K3C4S (R-3m, rhombohedral)
functional: DFT-PBEsol
shear modulus: 25 GPa
Young's modulus: 61 GPa

Li5Sn2Bi (P4/mmm)
functional: r2SCAN+rVV10
shear modulus: 20 GPa
Young's modulus: 51 GPa

CaSnTe2 (R-3m, rhombohedral)
functional: DFT-r2SCAN
shear modulus: 25 GPa
Young's modulus: 63 GPa

Tl4RaSe7 (Pmn2_1, orthorhombic)
functional: r2SCAN+rVV10
shear modulus: 9 GPa
Young's modulus: 25 GPa